Simulation summary

PBEsol predicts that GdCoGe<sub>3</sub> [No. 31] has a minimum optical phonon frequency ω<sub>min</sub> at the Γ point (imaginary modes negative) of 65.21 cm⁻¹. PBEsol predicts that MgAu<sub>2</sub>In [No. 225] has a minimum optical phonon frequency ω<sub>min</sub> at the Γ point (imaginary modes negative) of 67.94 cm⁻¹. rVV10 predicts that C<sub>12</sub>H<sub>12</sub>S<sub>4</sub> [No. 14] (at 4 gigapascals) has a minimum optical phonon frequency ω<sub>min</sub> at the Γ point (imaginary modes negative) of 28.92 cm⁻¹. LDA predicts that KSnBi [No. 186] has a minimum optical phonon frequency ω<sub>min</sub> at the Γ point (imaginary modes negative) of 29.39 cm⁻¹. SevenNet-0 (machine-learned potential) gives Ba3Sr3Pb2SiGe3 [C2] a minimum optical phonon frequency ω<sub>min</sub> at the Γ point (imaginary modes negative) of 37.58 cm⁻¹. HSE06 predicts that Y2W [I4/mmm] has a minimum optical phonon frequency ω<sub>min</sub> at the Γ point (imaginary modes negative) of 99.49 cm⁻¹. In experiments on unstrained SiO2 (amorphous), the electronic permittivity is 2.1. In experiments on unstrained SiO2 (amorphous, fused silica), the refractive index is 1.484 (at 313.2 nm). r2SCAN predicts that SiO2 [I41/amd] (+1% uniaxial strain along [100]) has a minimum optical phonon frequency ω<sub>min</sub> at the Γ point (imaginary modes negative) of -31.26 cm⁻¹, an orientationally averaged electronic relative permittivity ε<sub>r</sub>,∞ of 1.819 and a long-wavelength refractive index n<sub>∞</sub> averaged over polarisation directions of 1.349. PET-OMAD-S (machine-learned potential) predicts that IrPtCu<sub>2</sub>Al<sub>2</sub> [No. 42] has a minimum optical phonon frequency ω<sub>min</sub> at the Γ point (imaginary modes negative) of -131.8 cm⁻¹. SevenNet-0 (machine-learned potential) gives Pt2Cu4Al9 [P-3m1] a minimum optical phonon frequency ω<sub>min</sub> at the Γ point (imaginary modes negative) of 40.14 cm⁻¹. PET-MAD-S 1.6 (machine-learned potential) predicts that HfWTi3C5 [R3m] has a minimum optical phonon frequency ω<sub>min</sub> at the Γ point (imaginary modes negative) of 63.84 cm⁻¹. PBEsol gives CrOs3 [Pmmn] a minimum optical phonon frequency ω<sub>min</sub> at the Γ point (imaginary modes negative) of 118.2 cm⁻¹. PET-OMat-S (machine-learned potential) predicts that RuCu4Ag4 [I4/mmm] has a minimum optical phonon frequency ω<sub>min</sub> at the Γ point (imaginary modes negative) of 69.32 cm⁻¹. PET-MAD-S 1.6 (machine-learned potential) predicts that Pb<sub>2</sub>CdSnS<sub>4</sub> [No. 65] has a minimum optical phonon frequency ω<sub>min</sub> at the Γ point (imaginary modes negative) of -62.55 cm⁻¹. WC gives H<sub>8</sub>P<sub>2</sub>ClF [No. 216] a minimum optical phonon frequency ω<sub>min</sub> at the Γ point (imaginary modes negative) of -129.3 cm⁻¹. HSE06 gives Sc<sub>3</sub>SnP<sub>2</sub> [No. 194] a minimum optical phonon frequency ω<sub>min</sub> at the Γ point (imaginary modes negative) of 56.15 cm⁻¹. MACE-MPA-0 (machine-learned potential) predicts that Co2Pd7 [P-31m] has a minimum optical phonon frequency ω<sub>min</sub> at the Γ point (imaginary modes negative) of 74.12 cm⁻¹.